Computed values

LC-ωPBE-D3(BJ)/SMD//B3LYP-D4 with no outer waters and a literature proton hydration energy run on the aqueous half-reaction [Ce(SO4)2(H2O)5] + H2O + e⁻ ⇌ [Ce(SO4)2(H2O)6]⁻, ligand, in any protonation state: sulfate (remark: the same calculation in ωB97M-V/SMD missed its lab check; the method's mean absolute error on like measurements is 0.44 V) finished: standard redox potential (vs. SHE) = 2.10 V
LC-ωPBE-D3(BJ)/SMD//B3LYP-D4 with no outer waters run on half-cell reaction [SnCl3(OH)2(H2O)]⁻ + 2 H⁺ + 2 e⁻ ⇌ [SnCl3]⁻ + 3 H2O (aqueous) (remark: the same calculation in ωB97M-V/SMD missed its lab check; the method's mean absolute error on like measurements is 0.44 V) finished: standard redox potential (vs. SHE) = 0.39 V
r2SCAN-D4/SMD//B3LYP-D4 with 12 explicit outer waters run on the aqueous half-reaction [Ir(OH)6]²⁻ + e⁻ ⇌ [Ir(OH)6]³⁻ (remark: the method's mean absolute error on like measurements is 0.30 V) finished: standard redox potential (vs. SHE) = -0.59 V
PBE0-D3(BJ)/SMD//B3LYP-D4 with no outer waters and a literature proton hydration energy run on aqueous half-reaction [TiCl(H2O)5]³⁺ + e⁻ ⇌ [TiCl(H2O)5]²⁺ (remark: the same calculation in ωB97M-V/SMD missed its lab check; the method's mean absolute error on like measurements is 0.38 V) finished: standard redox potential (vs. SHE) = 1.92 V
ωB97M-V/SMD//B3LYP-D4 with no outer waters run on the aqueous half-reaction [Pt(OH)3(H2O)3]⁺ + 2 H⁺ + 2 e⁻ ⇌ [Pt(OH)(H2O)3]⁺ + 2 H2O (remark: this method missed its lab check; the method's mean absolute error on like measurements is 0.49 V) finished: standard redox potential (vs. SHE) = 1.08 V
r2SCAN-D4/SMD//B3LYP-D4 with no outer waters run on aqueous half-reaction [MoOF(OH)4]²⁻ + H⁺ + e⁻ ⇌ [MoF(OH)5]²⁻ (remark: the same calculation in ωB97M-V/SMD missed its lab check; the method's mean absolute error on like measurements is 0.26 V) finished: standard redox potential (vs. SHE) = -0.67 V
PBE0-D3(BJ)/SMD//B3LYP-D4 with 12 explicit outer waters run on half-cell reaction [SbF2(OH)4]⁻ + 2 H⁺ + 2 e⁻ ⇌ [SbF2(OH)2]⁻ + 2 H2O (aqueous) (remark: the method's mean absolute error on like measurements is 0.19 V) finished: standard redox potential (vs. SHE) = 0.56 V
LC-ωPBE-D3(BJ)/SMD//B3LYP-D4 with no outer waters run on aqueous half-reaction [CeO(H2O)6]²⁺ + H2O + H⁺ + e⁻ ⇌ [Ce(OH)(H2O)7]²⁺ (remark: the same calculation in ωB97M-V/SMD missed its lab check; the method's mean absolute error on like measurements is 0.44 V) finished: standard redox potential (vs. SHE) = 1.56 V
r2SCAN-D4/SMD//B3LYP-D4 with no outer waters run on the aqueous half-reaction [Pt(OH)2(H2O)4]²⁺ + 2 H⁺ + 2 e⁻ ⇌ [Pt(H2O)4]²⁺ + 2 H2O (remark: the same calculation in ωB97M-V/SMD missed its lab check; the method's mean absolute error on like measurements is 0.26 V) finished: standard redox potential (vs. SHE) = 0.90 V
LC-ωPBE-D3(BJ)/SMD//B3LYP-D4 with no outer waters and a literature proton hydration energy run on aqueous half-reaction [Co(NH3)3(H2O)3]³⁺ + e⁻ ⇌ [Co(NH3)3(H2O)3]²⁺ (remark: the same calculation in ωB97M-V/SMD missed its lab check; the method's mean absolute error on like measurements is 0.44 V; a species may have a lower form) finished: standard redox potential (vs. SHE) = 1.31 V
ωB97M-V/SMD//B3LYP-D4 with 12 explicit outer waters run on aqueous half-reaction [CeCl(H2O)7]³⁺ + e⁻ ⇌ [CeCl(H2O)7]²⁺ (remark: the method's mean absolute error on like measurements is 0.19 V) finished: standard redox potential (vs. SHE) = 2.04 V
ωB97M-V/C-PCM//B3LYP-D4 with no outer waters and a literature proton hydration energy run on aqueous half-reaction [Fe(C2H3O2)(H2O)5]²⁺ + e⁻ ⇌ [Fe(C2H3O2)(H2O)5]⁺, ligand, in any protonation state: acetate (remark: the same calculation in ωB97M-V/SMD missed its lab check) finished: standard redox potential (vs. SHE) = 1.80 V